Computed values

We ran HSE06 on the oxygen-nitrogen pair (O_C–N_C) in 4H-SiC (hh configuration (hexagonal C site + hexagonal C site), total magnetic moment 1 μB for q = +2 and 0 μB for q = +1, metastable configuration for q = +1) (remark: the pair isn't bound at some charges; such energies were too low in their lab check) and found that its E_em for electron capture at q = +2 (vertical, if radiative) is 0.75 eV, its E_opt (vertical), electron photoionization to the conduction band from charge +1 is 2.46 eV, its E_em for hole capture at q = +1 (vertical, if radiative) is 0.68 eV and its vertical valence-band-to-defect transition energy, initial charge +2 is 2.39 eV.